Simulation summary

formula  system  functional  ⁹¹Zr nuclear quadrupole coupling constant (NQCC) [MHz]  net unpaired spin inside the atomic Voronoi polyhedron [electrons]
monoclinic zirconium dioxide  lanthanum–nitrogen complex (La_Zr–N_O), charge +3, spin 1/2, on the O site with 3 Zr at a mean 2.09 Å, about C1 symmetry, nucleus: Zr with 7 O at 2.04 to 2.44 Å, 3.41 Å from the atom with the most spin  DD-PBE0 on HSE06 geometries  -42.9  0.008